Task: estimate the HSE06@PBE result for the (110) face of gallium monoarsenide (14.2 Å thin film).
Answer: calculated band gap 1.3 eV
Experimentally, bulk GaAs (cubic, F-43m) has a band gap of 1.4 eV (298 K).